DFT results

Calculations on MnFeNi6 (No. 225) with r2SCAN meta-GGA yield a density of 8.75 g/cm³, an energy above competing phases of -1 meV/atom, a cohesive energy of 4.64 eV/atom and a states at Fermi level of 0.43 per eV per atom.

With vdW-DF-cx, we obtain for SrSb4Se4 (No. 164) a volume of 28 Å³ per atom.

With r²SCAN+U, we obtain for the (1-10) Ba8Fe7GaSi4O28 surface (No. 1) a surface energy of 0.8 J/m².

With HSE06 hybrid DFT, we obtain for ScInS2 (No. 166) a computed band gap of 0.8 eV.

With r2SCAN meta-GGA, we obtain for Li2Zn3O4 (No. 217) a density of 4.73 g/cm³, an energy above competing phases of 19 meV/atom and a cohesive energy of 3.85 eV/atom.

With r²SCAN+U, we obtain for MnFeO3 (No. 73) a bulk modulus of 185 GPa.

With r²SCAN+rVV10, we obtain for silver iodide-IV an electrons' distance to the next band at their edge of 2.68 eV, a holes' least distance to the next band, among the states near their edge of 0.00 eV, a hole mass in the lightest direction of 0.69 mₑ, a hole mass in the heaviest direction of 0.85 mₑ, a distance from the holes' edge to the other spin's of 0.00 eV and a holes' distance to the next band at their edge of 0.00 eV.

With HSE06 hybrid DFT, we obtain for KNa2CoV2O8 (P-3m1) a computed band gap of 4.0 eV.

With r2SCAN meta-GGA, we obtain for the (100) Pd2Ga2O7 surface (No. 10) (remark: may be polar) a surface energy of 1.2 J/m².

With HSE06 hybrid DFT, we obtain for AgBeAuSiTe4 (No. 82) a net moment of 0.0 μB per atom.

Calculations on La2MoO6 (No. 142) with AMSET without the carriers' screening of phonons (r²SCAN's bands fitted to HSE06's, with spin-orbit coupling) yield a share of polar phonons in the pure crystal's scattering of electrons at 900 K of 94 %, a ratio of the best axis's peak power factor with electrons at 900 K by AMSET to the worst axis's at that doping of 14.8, a peak power factor with electrons at 900 K by AMSET along the best axis of 1.4 μW/(cm K²), a conductivity with 10¹⁹ electrons per cm³ at 900 K by AMSET of 0.00 S/cm and a mobility with 10¹⁹ electrons per cm³ at 900 K by AMSET of 0.0 cm²/(V s).

With r2SCAN meta-GGA, we obtain for Zn2Si2SbAs3 (No. 5) a shear modulus of 44 GPa and a Young's modulus of 110 GPa.

Calculations on CaV2O5 (No. 59) (temperature: 300) with Boltzmann equation in PET-OMat, on a structure that the potential relaxed and DFT didn't yield a share of the lattice thermal conductivity that is tunnelling between modes at 300 K by the Boltzmann equation in a learned potential of 7.61 %, a share of the heat-carrying phonons' scattering that is by four-phonon collisions at 300 K by the Boltzmann equation in a learned potential of 9.8 %, a free path beyond which half of the heat is carried at 300 K by the Boltzmann equation in a learned potential of 7.0 nm, a lattice thermal conductivity along a at 300 K by the Boltzmann equation in a learned potential of 4.10 W/(m K), a lattice thermal conductivity along b at 300 K by the Boltzmann equation in a learned potential of 4.99 W/(m K) and a lattice thermal conductivity along c at 300 K by the Boltzmann equation in a learned potential of 2.68 W/(m K).

Calculations on germanium monosulfide (No. 12) with r²SCAN+rVV10 yield an energy of formation of -0.2 eV per atom. Experimentally, GeS (orthorhombic, Pnma) has a formation enthalpy of -69 kJ/mol.

With r2SCAN meta-GGA, we obtain for Cu2SnS2Cl2 (No. 166) an energy of formation of -0.6 eV per atom.

Calculations on Mg2HfZr3N6 (No. 2) with r2SCAN meta-GGA yield an energy of formation of -1.8 eV per atom.

Calculations on Y5As4Se (No. 87) with r2SCAN meta-GGA yield a density of 5.58 g/cm³, an energy above competing phases of -1 meV/atom, a cohesive energy of 5.37 eV/atom and a states at Fermi level of 0.19 per eV per atom.

With r2SCAN meta-GGA, we obtain for KInO2 (No. 166) a net moment of 0.0 μB per atom.

Calculations on the (110) Ba3PtS2 surface (No. 139) with r2SCAN meta-GGA yield an ionization potential of 4.3 eV.

With r²SCAN+U, we obtain for FeRhO3 (No. 12) an energy of formation of -1.3 eV per atom.

With r2SCAN meta-GGA, we obtain for the (11-24) surface of AlGeO3 (P-31m) a surface energy of 1.6 J/m².

With r2SCAN meta-GGA, we obtain for the (02-21) Ca2Cu9Zn8 surface (No. 166) a surface energy of 1.3 J/m².

Calculations on YFeB2 (No. 62) (double counting: fixed, bands: r2scan, kelvin: 600, wavelength: 5000) with r²SCAN+DMFT at 600 K with a fixed double counting, paramagnetic, from the conductivity under 0.5 eV yield a plasma energy of the conductivity under 0.5 eV by DMFT of 2.85 eV.

With HSE06 hybrid DFT, we obtain for PdPt4S5 (No. 66) a computed least direct gap of 1.43 eV.